{"formula": "Rh₂Fe₃", "sg": "I4/mmm", "xc": "r2SCAN meta-GGA", "frequency of the lowest Γ-point optical mode (negative values denote imaginary frequencies) [cm^-1]": 122.8}
{"formula": "Lu₂Se₃", "sg": "C2/c", "xc": "r2SCAN meta-GGA", "frequency of the lowest Γ-point optical mode (negative values denote imaginary frequencies) [cm^-1]": 61.44, "average ε_∞": 6.797, "directionally averaged long-wavelength refractive index": 2.607}